compound & system & method & remark & result \\
\hline
wurtzite Al0.75Sc0.25N with Mg on 4.17% of the cation sites and O on 4.17% of the anion sites & stress-free, one quasi-random Al34Sc12Mg2N46O2 cell, single domain & PBEsol & not checked against measurements & piezoelectric constant e33 2.46 C/m²; piezoelectric constant e31 -0.78 C/m²; piezoelectric constant e15 -0.29 C/m²; piezoelectric constant e31,f of a clamped film -2.25 C/m² \\
Pca2₁ HfO2 with 12.5% La on cation sites, compensated by vacancies on 3.12% of O sites & single-domain (001) epitaxial film at 0% in-plane biaxial strain, single Hf28La4O62 SQS, 1 ∥ long axis, 3 ∥ polarization defined relative to the fluorite phase & PBEsol & not checked against measurements & piezoelectric constant e33 -0.64 C/m²; piezoelectric constant e31 -0.91 C/m²; piezoelectric constant e32 -1.30 C/m²; piezoelectric constant e15 0.02 C/m²; piezoelectric constant e24 0.54 C/m² \\